DFT (PBEsol) predicts that CoRuAl2 (P4/mmm) (+3% uniaxial strain along [001], other dimensions held) has a lowest optical phonon frequency at Γ (imaginary shown as negative) of 172.3 1/cm.

BLYP+D3(BJ) gives Ag3PS4 (I-42m) a lowest optical phonon frequency at Γ (imaginary shown as negative) of -35.17 1/cm.

MACE-MPA-0+D3(BJ) (machine-learned potential) predicts that MoSeTe (P-6m2) (+2.25% [1-100] uniaxial strain) has a lowest optical phonon frequency at Γ (imaginary shown as negative) of 20.12 1/cm.

DFT (PBE) predicts that GeSi2O6 (C2) (on the lattice of SnSi2O6) has a lowest optical phonon frequency at Γ (imaginary shown as negative) of 88.64 1/cm and an average ε_∞ of 2.521.

MACE-MPA-0+D3(BJ) (machine-learned potential) predicts that Sn2GeSe6 (P-31m) has a lowest optical phonon frequency at Γ (imaginary shown as negative) of 41.16 1/cm.

PET-OMat-S (machine-learned potential) gives InVCSn (P3m1) a lowest optical phonon frequency at Γ (imaginary shown as negative) of 50.12 1/cm.

DFT (PBE) gives tetragonal TiPbO3 (P4mm) (remark: doubtful: it relaxed to a cell whose proportions differ from the given one's by over 8%) a lowest optical phonon frequency at Γ (imaginary shown as negative) of 96.84 1/cm.

DFT (PBE) predicts that ordered MgSe0.4Te0.6 (C2/m) has a lowest optical phonon frequency at Γ (imaginary shown as negative) of 37.06 1/cm.

SevenNet-0 (machine-learned potential) predicts that GeZnSn2O6 (R3) (remark: doubtful: it relaxed to a cell whose proportions differ from the given one's by over 8%) has a lowest optical phonon frequency at Γ (imaginary shown as negative) of 96.71 1/cm.

r2SCAN+D3(BJ)-ATM predicts that t-Te has a lowest optical phonon frequency at Γ (imaginary shown as negative) of 86.79 1/cm.

MACE-MPA-0 (machine-learned potential) gives a nanosheet of BiSbSeTe2 (uniaxial strain of +3.2% in the sheet plane, transverse to the shortest primitive vector, no Poisson relaxation) a lowest optical phonon frequency at Γ (imaginary shown as negative) of 37.47 1/cm.

DFT (PBEsol) gives AlCuCl4 (P-42c) (strained +4.5% in shear between [001] and [110]) a lowest optical phonon frequency at Γ (imaginary shown as negative) of 53.22 1/cm, an average ε_∞ of 3.172 and a directionally averaged long-wavelength refractive index of 1.781.

DFT (PBEsol) gives B2 LiPd ((001) biaxial strain, ε = +1%) a lowest optical phonon frequency at Γ (imaginary shown as negative) of 387.3 1/cm.

MACE-MPA-0 (machine-learned potential) gives Sn2ZrNbO8 (P-4m2) a lowest optical phonon frequency at Γ (imaginary shown as negative) of -58.59 1/cm.

revPBE predicts that hexagonal close-packed Ni ((0001) biaxial strain, ε = +3%) has a lowest optical phonon frequency at Γ (imaginary shown as negative) of 153.9 1/cm.

PET-OMat-S (machine-learned potential) predicts that hcp Co ((0001) biaxial strain, ε = +1.2%) has a lowest optical phonon frequency at Γ (imaginary shown as negative) of 150.8 1/cm.

PET-OMat-S (machine-learned potential) predicts that a sheet of InGaS2 has a lowest optical phonon frequency at Γ (imaginary shown as negative) of 44.98 1/cm.

DFT (PBEsol) gives ThO2 (Fm-3m) (strained +1.8% in shear between [001] and [110]) a lowest optical phonon frequency at Γ (imaginary shown as negative) of 274.4 1/cm.

PET-OMAD-S+D3(BJ) (machine-learned potential) gives ZrSi4C5 (R3m) a lowest optical phonon frequency at Γ (imaginary shown as negative) of -74.97 1/cm.

MACE-MPA-0 (machine-learned potential) predicts that NiCo2Al2 (P3m1) has a lowest optical phonon frequency at Γ (imaginary shown as negative) of 124.6 1/cm.

SevenNet-l3i5 (machine-learned potential) predicts that Cu4AgPt (Pm) has a lowest optical phonon frequency at Γ (imaginary shown as negative) of 48.38 1/cm.

DFT (LDA) predicts that wurtzite InN (P63mc) (+0.75% [1-100] uniaxial strain) has a lowest optical phonon frequency at Γ (imaginary shown as negative) of 84.73 1/cm.

PET-OMAD-S+D3(BJ) (machine-learned potential) predicts that MoWS2Te2 (P-6m2) (+1% [0001] uniaxial strain) has a lowest optical phonon frequency at Γ (imaginary shown as negative) of 34.00 1/cm.

PW91 gives TaSbO5 (I4mm) a lowest optical phonon frequency at Γ (imaginary shown as negative) of -153.6 1/cm.

GFN1-xTB (tight binding) predicts that zincblende GaAs (strained +4.5% in shear between [110] and [001]) has a lowest optical phonon frequency at Γ (imaginary shown as negative) of 204.1 1/cm.

DFT (PBEsol) predicts that Al2SrSi2 (P-3m1) (+2% uniaxial deformation along [0001], cell otherwise fixed) has a lowest optical phonon frequency at Γ (imaginary shown as negative) of 104.8 1/cm.

DFT (PBEsol) predicts that HfSrO3 (P4/mbm) has a lowest optical phonon frequency at Γ (imaginary shown as negative) of 46.02 1/cm, an average ε_∞ of 4.447, a directionally averaged long-wavelength refractive index of 2.109 and a birefringence (n_e − n_o) of 0.019.

DFT (PBE) gives Zn3CdS2Se2 (P3m1) a lowest optical phonon frequency at Γ (imaginary shown as negative) of 34.12 1/cm.

DFT (PBEsol) gives GaInS3 (R3c) a lowest optical phonon frequency at Γ (imaginary shown as negative) of 64.25 1/cm.

DFT (LDA) gives a nanosheet of PbO a lowest optical phonon frequency at Γ (imaginary shown as negative) of 56.23 1/cm.

MACE-MPA-0 (machine-learned potential) predicts that Mn3Li3SbO8 (C2/m) has a lowest optical phonon frequency at Γ (imaginary shown as negative) of -50.65 1/cm.

DFT (r2SCAN) predicts that TiPtSi (Pnma) has a lowest optical phonon frequency at Γ (imaginary shown as negative) of 75.46 1/cm.